First-principles data

| formula | case | method | remark | result |
|---|---|---|---|---|
| C₂H₄* → CH₂CH* + H* on Co/Si-terminated CoSi₂(110) | - | harmonic transition-state theory on RPBE//rev-vdW-DF2 | - | log10 of the forward rate constant in s⁻¹ (200 °C) 0.3; log10 of the forward rate constant in s⁻¹ (300 °C) 2.5; log10 of the forward rate constant in s⁻¹ (400 °C) 4.1; log10 of the backward rate constant in s⁻¹ (300 °C, per site at unit coverages) 5.5; log10 of the reaction probability per collision from the gas (300 °C) -7.6 |
| reaction Ir(MeCp)(chd)* + O* → Ir(MeCp)* + cyclo[CH(O)CHCH2CH2CHCH]* on Ir(111) | chd: 1,3-cyclohexadiene | harmonic transition-state theory on optB88-vdW//rev-vdW-DF2 | the same calculation in rev-vdW-DF2 missed its lab check on barriers; the path may rise further; only an estimate, as no saddle converged | log10 of the forward rate constant in s⁻¹ (200 °C, per site at unit coverages) 2.6; log10 of the forward rate constant in s⁻¹ (300 °C, per site at unit coverages) 4.5; log10 of the forward rate constant in s⁻¹ (400 °C, per site at unit coverages) 5.9; log10 of the backward rate constant in s⁻¹ (300 °C, per site at unit coverages) -16.6 |